r2SCAN gives BeC2Li2Si (I-42d, tetragonal) a ρ_calc of 2.51 g/cm^3, an energy above the convex hull of competing phases of 166 meV/atom and an atomisation energy per atom of 4.54 eV atom⁻¹.
r²SCAN+rVV10 predicts that La5RhTe4 (Pccm, orthorhombic) (spin polarization neglected) has a ρ_calc of 6.66 g/cm^3, an atomisation energy per atom of 5.29 eV atom⁻¹ and a DOS at the Fermi level of 0.598 per eV per atom.
HSEsol gives AsCu16PSe24Sn7Te7Zn8 (Cm, monoclinic) a ρ_calc of 5.79 g/cm^3.
r2SCAN predicts that wadeite-type K2O9Si4 has a ρ_calc of 3.08 g/cm^3, an energy above the convex hull of competing phases of -6 meV/atom and an atomisation energy per atom of 5.92 eV atom⁻¹. In experiments on K2O9Si4 (phase not stated), the density is 2.335 g/cm³.